Calculated properties

Compound  Symmetry  Theory  Remark  E_form [eV per atom]
CdMg₃STe₃  R3m  HSE  -  -1.01
KSnSeS₂  P1  GGA-PBEsol  -  -0.67
Ba₃V₂O₈ (barium orthovanadate)  R3̄m  revTPSS  -  -2.85
Zr₂InMg  P4/mmm  r2SCAN+SOC  -  -0.18
TiTa₃Zr₂N₆  R32  r2SCAN+SOC  -  -1.55
MgTaIr₂  I4/mmm  rev-vdW-DF2  -  -0.61
NiPdP  P6̄2m  PET-OMat-S (machine-learned potential)  -  -0.33
TiGe  P4/mmm  LDA  doubtful: it includes the strain energy of another functional's geometry  0.02